hybrid DFT (HSE06) run on oxygen-vacancy–sulfur complex near the interface of an amorphous Al₂O₃ film on amorphous InGaZn₄O₇, within non-crystalline Al₂O₃, 0.1 Å from interface no. 1 (remark: one site in one model; not checked against measurements) finished: Eb(S) at constant q = +1 (vs. free S atom, Eb > 0 means bound) = 3.25 eV
hybrid DFT (HSE06) run on an O vacancy with added S near the interface of amorphous Al2O3 on amorphous InGaZnO4, 1.2 Å into the amorphous Al2O3 from interface 1 (remark: one site in one model; includes a wider rearrangement of the stack; a lower structure may be missing; not checked against measurements) finished: Eb(S) at constant q = +2 (vs. free S atom, Eb > 0 means bound) = 0.01 eV, S binding energy with EF at the valence band edge of a-InGaZnO₄ (free-atom reference, positive = bound) = 0.01 eV, energy released on binding a free S atom, with the Fermi level at mid-gap of amorphous InGaZnO₄ = 0.28 eV, dissociation energy for release of a free S atom, EF = E_CBM of a-InGaZnO₄ = 2.90 eV
DFT (r2SCAN) run on regular near-interface Si-Si bond in SiO₂/Si(001) after S addition (model 3), 1.6 Å from interface 1 on the Si side (remark: one site in one model; not checked against measurements) finished: Eb(S) at constant q = 0 (vs. free S atom, Eb > 0 means bound) = 3.57 eV, Eb vs. free S atom (EF = EV of Si, positive if bound) = 3.57 eV, binding energy Eb with respect to a free S atom (EF at Si mid-gap, Eb > 0 if bound) = 3.57 eV, S detachment energy to a free atom (electron chemical potential at the Si conduction band bottom, positive if bound) = 3.57 eV
HISS run on oxygen-vacancy–sulfur complex near the interface of an amorphous Al₂O₃ film on amorphous In₃GaZn₂O₈, within non-crystalline Al₂O₃, 0.4 Å from interface no. 1 (remark: one site in one model; a lower structure may be missing; the passivant doesn't stay bonded at the defect; its depth differs with its charge; not checked against measurements) finished: S binding energy with EF at the valence band edge of a-In₃GaZn₂O₈ (free-atom reference, positive = bound) = 4.70 eV, energy released on binding a free S atom, with the Fermi level at mid-gap of amorphous In₃GaZn₂O₈ = 1.51 eV